Computed values

formula & symmetry & system & method & remark & result & expt. \\
\hline
Pb2TiSnO6 & Amm2 & - & DFT-PBEsol & doubtful & directionally averaged hole effective mass (harmonic mean) 0.625 mₑ & - \\
SnHf5N8 & R-3m & - & DFT-PBEsol & - & directionally averaged hole effective mass (harmonic mean) 0.633 mₑ & - \\
rutile TiO$_{2}$ & - & -2% biaxial strain in the (001) plane & DFT-PBEsol & - & directionally averaged hole effective mass (harmonic mean) 1.917 mₑ; E(ε) − E(0) 10.63 meV per atom; average in-plane normal stress (+ tensile, − compressive) -7.889 GPa & unstrained TiO2 (anatase, I41/amd): hole mass 0.8 m_e (298 K) \\
trigonal LaBiGa$_{2}$O$_{6}$ & P-3m1, trigonal & - & DFT-PBEsol & - & directionally averaged hole effective mass (harmonic mean) 2.323 mₑ & - \\
magnesite (MgCO3) & R-3c & - & DFT-PBE & - & directionally averaged hole effective mass (harmonic mean) 3.043 mₑ & - \\
tetragonal HfZrSi$_{2}$O$_{8}$ & I-4m2, tetragonal & +0.5% biaxial strain in the (110) plane & DFT-PBE & - & directionally averaged hole effective mass (harmonic mean) 2.401 mₑ; E(ε) − E(0) 0.475 meV per atom; average in-plane normal stress (+ tensile, − compressive) 1.581 GPa & - \\
rhombohedral MgZn$_{6}$Se$_{7}$ & R3m, rhombohedral & - & DFT-PBE & - & directionally averaged hole effective mass (harmonic mean) 0.268 mₑ & - \\
monoclinic KBiZr$_{2}$O$_{6}$ & C2/m, monoclinic & +0.75% biaxial strain in the (010) plane & DFT-PBE & - & directionally averaged hole effective mass (harmonic mean) 0.707 mₑ; E(ε) − E(0) 0.990 meV per atom; average in-plane normal stress (+ tensile, − compressive) 1.136 GPa & - \\
HfZrTi2O8 & C2/m & +1% biaxial strain in the (100) plane & DFT-PBEsol & - & directionally averaged hole effective mass (harmonic mean) 2.001 mₑ; E(ε) − E(0) 2.070 meV per atom; average in-plane normal stress (+ tensile, − compressive) 3.055 GPa & - \\
Sc5InN6 & P2/m & +1.6% biaxial strain in the (001) plane & DFT-r2SCAN & - & directionally averaged hole effective mass (harmonic mean) 0.477 mₑ; E(ε) − E(0) 8.771 meV per atom; average in-plane normal stress (+ tensile, − compressive) 7.376 GPa & - \\
orthorhombic W$_{3}$MoS$_{6}$Se$_{2}$ & Imm2, orthorhombic & - & DFT (LDA) & - & directionally averaged hole effective mass (harmonic mean) 0.715 mₑ & - \\
trigonal ordered GaSe$_{0.75}$S$_{0.25}$ & P3m1, trigonal & - & PBEsol+D3(BJ) & - & directionally averaged hole effective mass (harmonic mean) 0.237 mₑ & - \\
monoclinic WMoS$_{2}$Se$_{2}$ & Pm, monoclinic & - & PBE+D3(BJ) & - & directionally averaged hole effective mass (harmonic mean) 0.749 mₑ & - \\
orthorhombic SnWO$_{5}$ & Pmc2$_{1}$, orthorhombic & - & DFT-PBE & doubtful & directionally averaged hole effective mass (harmonic mean) 4.059 mₑ & - \\
tetragonal CaPbZrTiO$_{6}$ & P4mm, tetragonal & - & DFT-r2SCAN & doubtful & directionally averaged hole effective mass (harmonic mean) 0.819 mₑ & - \\
15R-SiC & - & - & optB88-vdW & - & directionally averaged hole effective mass (harmonic mean) 0.619 mₑ & SiC (phase not stated): hole mass 1 m_e (mean value) \\
orthorhombic Pb$_{3}$SnTi$_{2}$O$_{9}$ & Cmmm, orthorhombic & - & DFT-PBEsol & doubtful & directionally averaged hole effective mass (harmonic mean) 0.482 mₑ & - \\
rhombohedral ordered Ga$_{0.5}$Al$_{0.5}$P & R3m, rhombohedral & at 3 GPa & revPBE+D3(BJ) & - & directionally averaged hole effective mass (harmonic mean) 0.285 mₑ & - \\
orthorhombic K$_{2}$AgBi & Cmcm, orthorhombic & - & DFT-PBE & - & directionally averaged hole effective mass (harmonic mean) 1.279 mₑ & - \\
orthorhombic ordered Zr$_{0.75}$Ti$_{0.25}$O$_{2}$ & C222, orthorhombic & - & GLLB-SC & doubtful & directionally averaged hole effective mass (harmonic mean) 3.695 mₑ & - \\
monoclinic GaAl$_{2}$PAs$_{2}$ & Cm, monoclinic & -0.75% biaxial strain in the (001) plane & AM05 & - & directionally averaged hole effective mass (harmonic mean) 0.232 mₑ & - \\
trigonal InGaAlN$_{3}$ & P3m1, trigonal & -2.25% biaxial strain in the (0001) plane, other dimensions held & DFT (LDA) & doubtful & directionally averaged hole effective mass (harmonic mean) 0.423 mₑ & - \\
orthorhombic Na$_{2}$CuP & Cmcm, orthorhombic & +1.2% uniaxial strain along [100] & BLYP+D3 & - & directionally averaged hole effective mass (harmonic mean) 0.620 mₑ & - \\
triclinic SiGe$_{3}$N$_{4}$O$_{2}$ & P1, triclinic & -1.6% uniaxial strain along [010] & PBE+D3(BJ) & doubtful & directionally averaged hole effective mass (harmonic mean) 2.788 mₑ & - \\